First-principles data

Task: estimate the r2SCAN+U result for the (110) surface plane of cubic Ba<sub>2</sub>CoUO<sub>6</sub> (barium cobalt uranium oxide) in Fm-3m (terminated by half a plane of O over Ba<sub>2</sub>CoUO<sub>2</sub>, from the bulk band edges).
Answer: ionisation energy 5.5 eV

Q: What does r2SCAN meta-GGA give for hafnium indium carbide MAX phase (10-11) in P6<sub>3</sub>/mmc (terminated by In over Hf and C)?
A: The work function is 3.9 eV.

Q: What does r2SCAN+rVV10 give for rhombohedral Te<sub>2</sub>O<sub>3</sub>F<sub>3</sub> in R-3?
A: The exfoliation energy (E<sub>exf</sub>) is 26.2 meV/Å², the exfoliation energy is 77 meV per atom and the E<sub>exf</sub> (unrelaxed layer) is 32.3 meV/Å².

Task: estimate the r2SCAN+rVV10 result for a randomly mixed alloy of Cd<sub>0.629</sub>Ge<sub>0.371</sub>Te in F-43m (remark: The cell didn't keep the structure that is given, since its atoms moved up to 1.2 Å from their sites and it was strained by 14%, so its values are those of a distorted form).
Answer: E<sub>f</sub> -0.2 eV per atom

Task: estimate the RPA+ on r2SCAN's orbitals result for Fe<sub>i</sub> migration in aluminum arsenide (neutral, unpaired electrons: 2).
Answer: activation energy for 3D migration 0.66 eV

Task: estimate the HSE06 hybrid DFT result for interstitial H (H<sub>i</sub>) in triclinic Tl<sub>2</sub>SiS<sub>3</sub> in P-1.
Answer: (+/-) CTL above the VBM 1.50 eV and (+/-) CTL below the CBM 1.14 eV

Task: estimate the r2SCAN+rVV10 with HSE06 band edges result for a substitutional Li impurity at the Sr site (LiSr) in orthorhombic Sr<sub>2</sub>TbAlSe<sub>5</sub> (strontium terbium aluminum selenide) in Cmc2<sub>1</sub> (Wyckoff position 4a (0, 0.12, 0)) (remark: 4f levels left out).
Answer: (0/-) CTL above the VBM 0.48 eV and (0/-) CTL below the CBM 1.98 eV

Q: What does r2SCAN with HSE06 band edges give for a substitutional Al impurity at the Ti site (AlTi) in tetragonal PdTiO<sub>4</sub> (palladium titanium oxide) in I4<sub>1</sub>md (remark: further charges may be stable)?
A: The (0/-) CTL above the VBM is 0.12 eV and the (0/-) CTL below the CBM is 2.04 eV.